{"compound": "In4Ga3Te6Se", "space_group": "P-1", "system": "neutral Te vacancy (next to 2 Ga and 4 In), 28-atom cell", "method": "BEEF-vdW", "density of states within about 0.4 eV of the Fermi level [states/eV per atom]": 0.369}